## monoclinic RhCuAl2 in C2/m
r2SCAN meta-GGA results
density of electronic states g(E) within roughly 0.2 eV on either side of the Fermi level: 0.326 states/eV per atom
mean Fermi speed: 7.363 10⁵ m/s

## tetragonal ScTaPd6 in P4/mmm, +1.5% uniaxial strain along [110]
DFT (PBEsol) results
remark: doubtful
density of electronic states g(E) within roughly 0.2 eV on either side of the Fermi level: 0.245 states/eV per atom

## trigonal MnFeCo4Ni2 in P3m1, +2% biaxial strain in the (0001) plane, other dimensions held
DFT-LDA results
density of electronic states g(E) within roughly 0.2 eV on either side of the Fermi level: 1.269 states/eV per atom
spin polarisation of the electronic states near the Fermi level: -25.73 %
maximum local spin moment: 2.180 μ_B

## CdZnSi in P-6m2, at 8 GPa
DFT-LDA results
density of electronic states g(E) within roughly 0.2 eV on either side of the Fermi level: 0.339 states/eV per atom